DFT results

When the Cl interstitial (Clᵢ) in Sr₃Ga₃SbSi₂O₁₄ (No. 150) is calculated with r2SCAN, against HSE06's band edges, the defect's donor level, below the conduction-band bottom is 3.34 eV, the defect's deepest level, from the nearer band edge is 2.17 eV and the defect's acceptor level, above the valence-band top is 2.17 eV.

We ran r2SCAN, against HSE06's band edges on a Ni dopant on an Al site (Ni_Al) in GaAl₇N₈ (No. 8) and found that its defect's donor level, below the conduction-band bottom is 4.48 eV, its defect's acceptor level, above the valence-band top is 2.59 eV, its defect's deepest level, from the nearer band edge is 2.59 eV, its peak of the defect's emission is 2.03 eV and its defect's classical barrier to capture is 1.69 eV.

When the Zn interstitial (Znᵢ) in scheelite ErVO₄ is calculated with r2SCAN, against HSE06's band edges (remark: 4f levels left out), the defect's donor level, below the conduction-band bottom is 0.39 eV and the defect's deepest level, from the nearer band edge is 1.76 eV.

When the Si interstitial (Siᵢ) in MgTa₂N₄ (No. 63) is calculated with a hydrogen-like model (on r2SCAN's band mass) (remark: a hydrogen-like estimate), the defect's donor level, below the conduction-band bottom is 0.00 eV and the defect's deepest level, from the nearer band edge is 0.02 eV.

We ran r2SCAN, against HSE06's band edges on a N dopant on a S site (N_S) in Sc₂S₃ (No. 70) and found that its defect's donor level, below the conduction-band bottom is 1.66 eV, its defect's acceptor level, above the valence-band top is 0.33 eV, its defect's deepest level, from the nearer band edge is 0.33 eV, its peak of the defect's emission is 1.15 eV and its defect's classical barrier to capture is 0.59 eV.

We ran r2SCAN, against HSE06's band edges on the Fe interstitial (Feᵢ) in Sr₃CaO₄ (No. 221) and found that its defect's donor level, below the conduction-band bottom is 0.61 eV, its defect's acceptor level, above the valence-band top is 4.25 eV and its defect's deepest level, from the nearer band edge is 2.16 eV.

We ran r2SCAN, against HSE06's band edges on the Na interstitial (Naᵢ) in Al₄GeO₈ (No. 12) and found that its defect's donor level, below the conduction-band bottom is 1.07 eV and its defect's deepest level, from the nearer band edge is 1.07 eV.

We ran r2SCAN, against HSE06's band edges on interstitial Mg in Bi4Si3O12 (I-43d) and found that its defect's donor level, below the conduction-band bottom is 2.09 eV and its defect's deepest level, from the nearer band edge is 2.09 eV.